Y5Ag (P4/mmm) by SCAN → electronic DOS in a window of about ±0.2 eV centered on the Fermi energy 1.536 states/eV per atom
TaS4 (P4/mcc) by DFT-PBEsol → electronic DOS in a window of about ±0.2 eV centered on the Fermi energy 0.234 states/eV per atom, G_VRH 55.96 GPa, VRH Young's modulus 134.3 GPa, elastic constant C11 174.6 GPa, elastic constant C12 32.94 GPa, elastic constant C13 19.41 GPa
V5Os (Cmmm) by DFT-r2SCAN → electronic DOS in a window of about ±0.2 eV centered on the Fermi energy 0.993 states/eV per atom
CaAgIn (I4/mmm), at the lattice parameters of CaMgIn by DFT-HSE06 → electronic DOS in a window of about ±0.2 eV centered on the Fermi energy 0.413 states/eV per atom